{"compound": "cubic strontium osmium hydride Sr2OsH6", "space_group": "No. 225", "system": "point defect V_Os⁰, 72-atom supercell, referenced to the pure elements", "method": "PET-OMat-S (machine-learned potential)", "energy of formation [eV]": 3.6}
{"compound": "orthorhombic calcium gallium oxide Ca2Ga2O5", "space_group": "No. 46", "method": "DFT-r2SCAN", "length of lattice vector a [Å]": 14.58, "cell length b [Å]": 5.571, "lattice constant c [Å]": 5.351}
{"compound": "TiAl2", "space_group": "I41/amd", "system": "Hg substituting for Al (next to 6 Al and 6 Ti), 1 in 16", "method": "DFT-r2SCAN", "electronic DOS in a window of about ±0.4 eV centered on the Fermi energy [states/eV per atom]": 0.427}
{"compound": "monoclinic Sr2Ni2As2N", "space_group": "No. 12", "method": "PBEsol+DMFT", "computed energy band gap [eV]": 0.0}
{"compound": "rhombohedral lanthanum iron tin oxide La2FeSnO6", "space_group": "No. 148", "method": "DFT-HSE06", "remark": "not the ground state", "computed energy band gap [eV]": 3.0}
{"compound": "Hf2InC MAX phase", "system": "point defect V_Hf⁰, 32-atom supercell, referenced to the pure elements", "method": "DFT-r2SCAN", "energy of formation [eV]": 5.3}
{"compound": "Mg6La2Ge3", "space_group": "P-62m", "system": "(10-10) surface, 7.1 Å film", "method": "DFT-PBEsol", "remark": "doubtful", "electronic DOS in a window of about ±0.2 eV centered on the Fermi energy [states/eV per atom]": 0.376}
{"compound": "Li6Be3Si2Ge", "space_group": "Imm2", "method": "DFT-HSE06", "formation energy [eV per atom]": -0.2}